First-principles data

compound; system; theory; remark; C_Q (e²qQ/h) of ⁷¹Ga [MHz]
amorphous InGaZnO4 of low density (5.53 g/cm³); "Ga atom (bonded to 4 O; 3.67 Å from the defect) at interstitial H (charge +1; as a hydroxyl; nearest metals Zn at 2.3 Å, Ga at 2.5 Å, In at 2.6 Å, Zn at 2.8 Å and In at 2.9 Å)"; LAK on r2SCAN geometries; "such values missed their lab check; a learned potential made the glass"; -19.5